β-ZrF₄(100) with one added ZrF₄ unit, reaction Zr* + 4 F* + 4 SiBr4(g) → ZrBr4(g) + 4 SiFBr3(g) at the added Zr atom (originally bonded to 6 F), 1.54 nm² supercell
functional: RPBE//r2SCAN+rVV10
remark: r2SCAN+rVV10 missed its lab check on which materials etch
overall reaction energy per atom removed: -1.10 eV

HfF₄(100), reaction Hf* + 4 F* + DME(g) → Hf vacancy + HfF4(DME)(g) (DME = 1,2-dimethoxyethane) at a top Hf atom (originally bonded to 6 F), 1.52 nm² supercell
functional: RPBE//r2SCAN+rVV10
remark: not checked against measurements
overall reaction energy per atom removed: 0.32 eV

bulk crystalline CuCl₂ [C2/m], etch reaction CuCl2(s) + Hdmae(g) → CuCl(dmae)(g) + HCl(g) (dmae = 2-dimethylaminoethoxide)
functional: rev-vdW-DF2//r2SCAN+rVV10
remark: only r2SCAN+rVV10 has a lab check's verdict
overall reaction energy per atom removed: 1.43 eV

fluorinated m-ZrO₂(1̄11) with 18.0 F/nm², reaction Zr* + 4 F* + 3 HBr(g) → Zr vacancy + ZrFBr3(g) + 3 HF(g) at a top Zr atom (originally bonded to 6 F; already out on the surface, 6.4 Å from its lattice site), for a reconstructed variant of the surface, lateral cell area 1.33 nm²
functional: HSE06-D3(BJ)//r2SCAN+rVV10
remark: r2SCAN+rVV10 missed its lab check on which materials etch; the surface has many rebuilt forms, and lower ones may exist; the surface is metastable, as it has a lower form
overall reaction energy per atom removed: 2.79 eV

bulk crystalline LaCl₃ [P63/m], etch reaction LaCl3(s) + 2 SMe2(g) → LaCl3(SMe2)2(g)
functional: RPBE//r2SCAN+rVV10
remark: only r2SCAN+rVV10 has a lab check's verdict
overall reaction energy per atom removed: 0.27 eV

CaO (100) surface, no adsorbates, reaction Ca* + 2 Htfac(g) → Ca vacancy holding 2 H + Ca(tfac)2(g) (tfac = trifluoroacetylacetonate) at a top Ca atom (originally bonded to 5 O), 1.37 nm² supercell
functional: HSE06-D3(BJ)//r2SCAN+rVV10
remark: r2SCAN+rVV10 missed its lab check on which materials etch
overall reaction energy per atom removed: -0.53 eV

amorphous GaF₃ model, reaction Ga* + 3 F* + PMe3(g) → Ga vacancy + GaF3(PMe3)(g) at a top Ga atom (originally bonded to 5 F), 1.39 nm² supercell
functional: HSE06-D3(BJ)//r2SCAN+rVV10
remark: not checked against measurements; one site of one small amorphous model
overall reaction energy per atom removed: 0.99 eV

SnF₄(001), reaction Sn* + 4 F* + 2 HI(g) → Sn vacancy + SnF2I2(g) + 2 HF(g) at a top Sn atom (originally bonded to 6 F), 1.65 nm² supercell
functional: rev-vdW-DF2//r2SCAN+rVV10
remark: r2SCAN+rVV10 missed its lab check on which materials etch
overall reaction energy per atom removed: 1.87 eV

fluorinated alpha-Al₂O₃(0001), 15.3 F/nm², reaction Al* + 3 F* + 2 CH3SH(g) → Al vacancy + AlF(SCH3)2(g) + 2 HF(g) at a top Al atom (originally bonded to 3 O and 3 F), 1.37 nm² supercell
functional: RPBE//r2SCAN+rVV10
remark: r2SCAN+rVV10 missed its lab check on which materials etch
overall reaction energy per atom removed: 3.89 eV

bare bixbyite Y2O3(111), reaction Y* + 3 HCl(g) + DME(g) → Y vacancy holding 3 H + YCl3(DME)(g) (DME = 1,2-dimethoxyethane) at a top Y atom (originally bonded to 5 O), 1.94 nm² cell
functional: ωB97M-V//r2SCAN+rVV10
remark: not checked against measurements
overall reaction energy per atom removed: -2.23 eV

bulk BaF2 [Fm-3m], etch reaction BaF2(s) + 2 HNMe2(g) → Ba(NMe2)2(g) + 2 HF(g)
functional: rev-vdW-DF2//r2SCAN+rVV10
remark: only r2SCAN+rVV10 has a lab check's verdict
overall reaction energy per atom removed: 6.99 eV

rutile SnO₂(110) fluorinated to a coverage of 9.3 F atoms/nm², reaction Sn* + 4 F* + 2 Si(CH3)3(OCH3)(g) → Sn vacancy + SnF2(OCH3)2(g) + 2 SiF(CH3)3(g) at a top Sn atom (originally bonded to 5 O and 1 F), 1.29 nm² supercell
functional: RPBE//r2SCAN+rVV10
remark: r2SCAN+rVV10 missed its lab check on which materials etch; its electronic state is in doubt; sensitive to the slab's thickness
overall reaction energy per atom removed: 2.02 eV